According to HISS, a neutral Mn vacancy (site 2 of 2) in Mn4AuC2As (space group P-6m2) (32-atom cell) has a mean density of states in a window of roughly ±0.4 eV centred on EF of 0.344 states/eV per atom, a near-EF spin polarization of -6.13 %, a total spin magnetic moment of the cell of 47.58 Bohr magnetons and a maximum spin magnetic moment on a single atom of 3.449 Bohr magnetons.
At the OFR2 level, neutral oxygen in an interstitial position in SrPd2ZnGa intermetallic (space group #119) (25-atom host supercell) shows a mean density of states in a window of roughly ±0.4 eV centred on EF of 0.403 states/eV per atom.
At the HSE06 level, Sn substituting for Nb (site 1 of 4) in Nb6WIr (space group Amm2) (1 in 24) shows a mean density of states in a window of roughly ±0.4 eV centred on EF of 0.502 states/eV per atom.
At the r2SCAN+rVV10 level, Mg4PbP2As2 (space group #123) shows a mean density of states in a window of roughly ±0.4 eV centred on EF of 0.482 states/eV per atom.
According to PBEsol, EuGa2Al2 intermetallic (space group #139) has a mean density of states in a window of roughly ±0.4 eV centred on EF of 0.849 states/eV per atom, a near-EF spin polarization of 60.65 % and a maximum spin magnetic moment on a single atom of 6.794 Bohr magnetons.
At the r2SCAN level, aluminum substituting for tin in CoPt9Sn2 intermetallic (space group #123) (1-in-4 replacement) (remark: not the ground state) shows a mean density of states in a window of roughly ±0.4 eV centred on EF of 0.603 states/eV per atom, a near-EF spin polarization of -8.38 %, a total spin magnetic moment of the cell of 7.538 Bohr magnetons and a maximum spin magnetic moment on a single atom of 2.426 Bohr magnetons.
According to WC, a neutral cobalt antisite on the platinum site in palladium platinum cobalt germanide PdPtCo2Ge2 (space group #99) (24-atom host supercell) has a mean density of states in a window of roughly ±0.4 eV centred on EF of 0.989 states/eV per atom, a near-EF spin polarization of -51.67 %, a total spin magnetic moment of the cell of 6.037 Bohr magnetons and a maximum spin magnetic moment on a single atom of 0.974 Bohr magnetons.
At the r2SCAN level, niobium substituting for tantalum (site 2 of 2) in tantalum tungsten carbide TaWC (space group #164) (Nb doping level: 6.25%) shows a mean density of states in a window of roughly ±0.4 eV centred on EF of 0.338 states/eV per atom.
At the LAK level, Cl substituting for Te (site 1 of 2) in Y8PtP3Te4 (space group R-3m) (25% Cl) shows a mean density of states in a window of roughly ±0.4 eV centred on EF of 0.531 states/eV per atom.
According to HSEsol, the hafnium zirconium titanium arsenide HfZrTi2As2 (space group #63) has a mean density of states in a window of roughly ±0.4 eV centred on EF of 0.406 states/eV per atom.
At the r2SCAN+rVV10 level, a neutral Pt-on-Rh antisite (site 2 of 3) in MnRh6Pt (space group Pmmm) (32-atom cell) shows a mean density of states in a window of roughly ±0.4 eV centred on EF of 1.269 states/eV per atom, a near-EF spin polarization of 0.12 %, a total spin magnetic moment of the cell of 0.884 Bohr magnetons and a maximum spin magnetic moment on a single atom of 3.820 Bohr magnetons.
At the r2SCAN level, Co substituting for Ge in A15 Nb3Ge (space group Pm-3n) (1 in 8) shows a mean density of states in a window of roughly ±0.4 eV centred on EF of 1.001 states/eV per atom.
According to r2SCAN+rVV10, Ta3NbCo8 (space group P-4m2) has a mean density of states in a window of roughly ±0.4 eV centred on EF of 1.003 states/eV per atom, a near-EF spin polarization of 3.72 % and a maximum spin magnetic moment on a single atom of 1.529 Bohr magnetons.
According to PBEsol, a neutral vacant barium site (site 1 of 2) in 6H-BaFeO3 (space group #194) (30-atom host supercell) has a mean density of states in a window of roughly ±0.4 eV centred on EF of 0.341 states/eV per atom, a near-EF spin polarization of -7.13 %, a total spin magnetic moment of the cell of 21.52 Bohr magnetons and a maximum spin magnetic moment on a single atom of 3.399 Bohr magnetons.
At the LDA level, the niobium iron telluride NbFe2Te3 (space group #11) shows a mean density of states in a window of roughly ±0.4 eV centred on EF of 0.671 states/eV per atom, a near-EF spin polarization of -28.15 % and a maximum spin magnetic moment on a single atom of 2.291 Bohr magnetons.
At the r2SCAN level, a neutral nickel antisite on the iron site in FeCoNi4 intermetallic (space group #25) (36-atom host supercell) shows a mean density of states in a window of roughly ±0.4 eV centred on EF of 0.856 states/eV per atom, a near-EF spin polarization of -67.81 %, a total spin magnetic moment of the cell of 43.61 Bohr magnetons and a maximum spin magnetic moment on a single atom of 3.085 Bohr magnetons.
At the HSE06+D3(BJ) level, Hf3TaS2Se6 (space group #10) shows a mean density of states in a window of roughly ±0.4 eV centred on EF of 0.227 states/eV per atom.
According to PBEsol, AgBiSTe (space group #129) has a mean density of states in a window of roughly ±0.4 eV centred on EF of 0.238 states/eV per atom.
According to r2SCAN+SOC, mercury substituting for zinc in Cu6Zn intermetallic (space group #148) (1-in-4 replacement) has a mean density of states in a window of roughly ±0.4 eV centred on EF of 0.290 states/eV per atom.
At the r2SCAN level, cadmium substituting for indium (site 2 of 2) in iridium indium oxide IrIn8O8 (space group #139) (1-in-16 replacement) shows a mean density of states in a window of roughly ±0.4 eV centred on EF of 0.264 states/eV per atom, a near-EF spin polarization of -9.32 %, a total spin magnetic moment of the cell of 0.965 Bohr magnetons and a maximum spin magnetic moment on a single atom of 0.036 Bohr magnetons.
According to HSE06, the bismuth tin arsenide Bi2Sn3As6 (space group #8) has a mean density of states in a window of roughly ±0.4 eV centred on EF of 0.196 states/eV per atom.
At the HSE06+D3(BJ) level, Hf4ZrSe6Te4 (space group #156) (remark: doubtful: the average over energy may be far from the value at the Fermi level itself, and can even change the other way) shows a mean density of states in a window of roughly ±0.4 eV centred on EF of 0.102 states/eV per atom.
According to BLYP, a neutral vacant nickel site in platinum nickel antimonide PtNiSb4 (space group #10) (24-atom host supercell) has a mean density of states in a window of roughly ±0.4 eV centred on EF of 0.435 states/eV per atom.
According to r2SCAN+rVV10, manganese substituting for molybdenum in TiTa2Mo6 intermetallic (space group #162) (1-in-18 replacement) has a mean density of states in a window of roughly ±0.4 eV centred on EF of 0.641 states/eV per atom.